DFT results

r2SCAN shifted to the HSE06 gap + spin-orbit coupling run on IO2F (space group P212121, orthorhombic) finished: energy at which direct absorption first reaches 1 per micrometre = 4.00 eV, calculated blueshift of the absorption onset from the bandgap = 0.02 eV, energy at which direct absorption first reaches 10 per micrometre = 4.39 eV, direct optical absorption coefficient α at λ = 589 nm = 0.00 per μm, limiting efficiency of a 0.5-micrometre-thick solar cell based on the direct absorption spectrum = 0.0 %
r2SCAN+rVV10 shifted to the HSE06 gap run on ordered SrSe0.25S0.75 (space group C2/m, monoclinic) finished: energy at which direct absorption first reaches 1 per micrometre = 3.78 eV, calculated blueshift of the absorption onset from the bandgap = 0.51 eV, energy at which direct absorption first reaches 10 per micrometre = 3.98 eV, direct optical absorption coefficient α at λ = 589 nm = 0.00 per μm, limiting efficiency of a 0.5-micrometre-thick solar cell based on the direct absorption spectrum = 0.4 %
r2SCAN shifted to the HSE06 gap + spin-orbit coupling run on CsTl2Br2Cl (space group I4/mmm) finished: energy at which direct absorption first reaches 1 per micrometre = 3.23 eV, calculated blueshift of the absorption onset from the bandgap = 0.00 eV, energy at which direct absorption first reaches 10 per micrometre = 3.66 eV, direct optical absorption coefficient α at λ = 589 nm = 0.00 per μm, limiting efficiency of a 0.5-micrometre-thick solar cell based on the direct absorption spectrum = 2.7 %
r2SCAN shifted to the HSE06 gap run on GaIn2TlF6 (space group R-3, rhombohedral) finished: energy at which direct absorption first reaches 1 per micrometre = 3.67 eV, calculated blueshift of the absorption onset from the bandgap = 0.25 eV, energy at which direct absorption first reaches 10 per micrometre = 3.72 eV, direct optical absorption coefficient α at λ = 589 nm = 0.00 per μm, limiting efficiency of a 0.5-micrometre-thick solar cell based on the direct absorption spectrum = 0.6 %